Crystal; Space group; Case; Theory; Hole density-of-states effective mass (HSE06) [m0]
BiV2SbO8; C2; carriers: holes; HSE06 with spin-orbit coupling where it matters, at 300 K; 5.06